Crystal	Symmetry	Method	Remark	Mixing enthalpy with respect to Pm-3 Nb6CoRh and Pm-3 V6CoRh [meV/atom]
Nb3V3CoRh	R3, No. 146	DFT (LDA)	doubtful: it includes the strain energy of another functional's geometry	40.60